- orthorhombic Ag<sub>2</sub>GeO<sub>3</sub> (space group Cmc2<sub>1</sub>), on the lattice of Na2GeO3: PBE+D3(BJ) (remark: doubtful) electronic density of states near the Fermi level (within about 0.4 eV) 0.066 states/eV per atom
- orthorhombic Hf<sub>3</sub>Nb<sub>5</sub>C<sub>2</sub>N<sub>6</sub> (space group Amm2), +2% biaxial strain in the (001) plane: DFT (PBEsol) electronic density of states near the Fermi level (within about 0.4 eV) 0.348 states/eV per atom
- monoclinic WTi<sub>2</sub>SiO<sub>8</sub> (space group Pm): WC electronic density of states near the Fermi level (within about 0.4 eV) 0.335 states/eV per atom
- Ga6PAs3Sb2 (space group P3m1): DFT (PBE) electronic density of states near the Fermi level (within about 0.4 eV) 0.439 states/eV per atom
- TbIrSi2 (space group Immm), -3% uniaxial strain along [100], other dimensions held: DFT (PBE) (remark: doubtful: the cells may be in different spin or electronic states, so their differences needn't come from the stated change) electronic density of states near the Fermi level (within about 0.4 eV) 1.316 states/eV per atom, electron spin polarization in an energy window around E<sub>F</sub> -73.11 %, largest local spin magnetic moment μ<sub>spin</sub> 5.960 Bohr magnetons, energy relative to the unstrained structure 12.69 meV/atom
- orthorhombic TaW<sub>3</sub>Se<sub>8</sub> (space group Pmm2): GFN1-xTB (tight binding) electronic density of states near the Fermi level (within about 0.4 eV) 0.288 states/eV per atom, VRH shear modulus G 36.04 GPa, Hill-averaged Young's modulus 89.07 GPa
- HfZrTi2Si8 (space group Cm), +1% biaxial strain in the (001) plane: AM05 electronic density of states near the Fermi level (within about 0.4 eV) 0.290 states/eV per atom
- trigonal Zr<sub>10</sub>AlPb<sub>6</sub>Sn (space group P-31m), +2.25% uniaxial strain along [11-20], other dimensions held: r2SCAN meta-GGA electronic density of states near the Fermi level (within about 0.4 eV) 0.584 states/eV per atom, energy relative to the unstrained structure 6.612 meV/atom, axial stress under uniaxial loading (tensile positive) 4.060 GPa
- Zr2WMoS8 (space group P3m1), at 3 GPa: vdW-DF-C09 (remark: doubtful) electronic density of states near the Fermi level (within about 0.4 eV) 0.170 states/eV per atom
- rhombohedral Ba<sub>3</sub>Cr<sub>2</sub>O<sub>8</sub> (space group R-3m): r2SCAN meta-GGA (remark: doubtful) electronic density of states near the Fermi level (within about 0.4 eV) 0.401 states/eV per atom, electron spin polarization in an energy window around E<sub>F</sub> 100 %
- WMo2ReS8 (space group P-6m2), uniaxial [11-20] strain of +2%: PBE+D3(BJ) electronic density of states near the Fermi level (within about 0.4 eV) 0.263 states/eV per atom, energy relative to the unstrained structure 3.456 meV/atom, axial stress under uniaxial loading (tensile positive) 3.149 GPa
- Ti4IrNi3Si4 (space group Pm): r2SCAN meta-GGA electronic density of states near the Fermi level (within about 0.4 eV) 0.567 states/eV per atom